Computed values

In-site Fe at the 90° P-core Shockley partial in InP in #216 (Burgers vector 1/6⟨112⟩, line along ⟨110⟩, glide plane (111), core structure: glide set, with the double-period reconstruction, one defect per 16.7 Å of line) was studied in r²SCAN, where its nearest-neighbour distance of Fe in the bulk, charge state -1 equals 2.38 Å, its Löwdin charge of Fe in the bulk, charge state -1 equals 0.98 e and its Hirshfeld moment on the Fe atom in the bulk crystal (q = -1) equals 3.34 Bohr magnetons.